{"formula": "chalcopyrite CdSnP₂", "sg": "I4̄2d", "case": "Mn_Cd, 1-in-8 replacement", "xc": "AM05", "computed widest gap near the Fermi level [eV]": 0.372, "computed gap between filled and empty levels [eV]": 0.372, "experiment": "undoped CdSnP2 (I-42d): band gap 1.23 eV (77 K, direct, A transition, photoluminescence)"}
{"formula": "ordered WS₁.₅Se₀.₅", "sg": "P3m1", "xc": "GFN1-xTB (tight binding)", "remark": "doubtful: it relaxed to a cell whose proportions differ from the given one's by over 8%", "computed widest gap near the Fermi level [eV]": 1.569, "computed gap between filled and empty levels [eV]": 1.569}
{"formula": "In₅GaTeSe₅", "sg": "P3m1", "case": "neutral Ga_In (site 4 of 5), supercell of 36 atoms", "xc": "GW (G₀W₀@r2SCAN)", "computed widest gap near the Fermi level [eV]": 1.196, "computed gap between filled and empty levels [eV]": 1.196}
{"formula": "NaC", "sg": "Immm", "xc": "DFT-PBEsol", "computed widest gap near the Fermi level [eV]": 3.361, "computed gap between filled and empty levels [eV]": 3.361}